Calculations on the wet chemical oxidation of the In-As bond in InAs (cluster model In(OH)2(H2O)-AsH2) by aqueous H2O2 (microsolvated by 3 additional H2O, c(etchant) = 1 mol/L, oxidation in multiple steps) with ωB97M-V/SMD//B3LYP-D4 (remark: this method missed its lab check; probably too high, as this functional overestimates saddles with a long O-O bond; the metal has fewer neighbors than in many solids, so may react far more easily than its film; the metal may hold too few waters; ωB97M-V's barriers on metals are below measured ones) yield an implicit solvation contribution to the free energy barrier at 25 °C of -36.7 kJ/mol, a ZPE part of the Gibbs barrier (25 °C) of -12.6 kJ/mol, a thermal enthalpy contribution to the Gibbs free energy of activation at 25 °C of 5.2 kJ/mol and a −TΔ‡S (25 °C) of -10.6 kJ/mol.
With ωB97M-V/SMD//B3LYP-D4, we obtain for the aqueous cleavage of the Sc-O bond of Sc(OH)F(H2O)-OSc(OH)2(H2O) (a cluster model of Sc2O3) by HCl (3 further explicit waters, etchant at 1 mol/L, its parts already together, a path on which the metal first binds the new group) (remark: this method missed its lab check; the metal has fewer neighbors than in many solids, so may react far more easily than its film; the metal may hold too few waters; ωB97M-V's barriers on metals are below measured ones; forms with a further bridge, which can be much lower, were left out) an implicit solvation contribution to the free energy barrier at 25 °C of -22.1 kJ/mol, a ZPE part of the Gibbs barrier (25 °C) of -0.3 kJ/mol, a thermal enthalpy contribution to the Gibbs free energy of activation at 25 °C of -5.2 kJ/mol and a −TΔ‡S (25 °C) of 10.7 kJ/mol.
Calculations on hydrolysis of the Al–O bond in the Al2O3 cluster model Al(OH)F(H2O)-OAl(OH)2(H2O) by H2O in aqueous solution (microsolvated by 3 additional waters, hydrolysis in pure water) with ωB97M-V/SMD//B3LYP-D4 (remark: this method missed its lab check; the metal has fewer neighbors than in many solids, so may react far more easily than its film; the metal may hold too few waters; ωB97M-V's barriers on metals are below measured ones; forms with a further bridge, which can be much lower, were left out) yield an implicit solvation contribution to the free energy barrier at 25 °C of -24.6 kJ/mol, a ZPE part of the Gibbs barrier (25 °C) of -6.5 kJ/mol, a thermal enthalpy contribution to the Gibbs free energy of activation at 25 °C of -1.8 kJ/mol and a −TΔ‡S (25 °C) of 2.7 kJ/mol.